[GGA-PBEsol] Mg2OsRuO8 (space group P2): density of states within about 0.4 eV of the Fermi energy = 0.501 states/eV per atom, degree of spin polarisation around E_F = -0.45 %, maximum spin magnetic moment on a single atom = 0.839 μ_B